First-principles data

BaPt4B4 (space group I4/m), Ga substituting for B, 1 in 12 | r²SCAN+SOC (remark: doubtful: it includes the strain energy of another functional's geometry) | substitution energy: 0.10 eV
MgZrPtPd (space group F-43m), Zn substituting for Mg, 1 in 8 | r2SCAN | substitution energy: 0.37 eV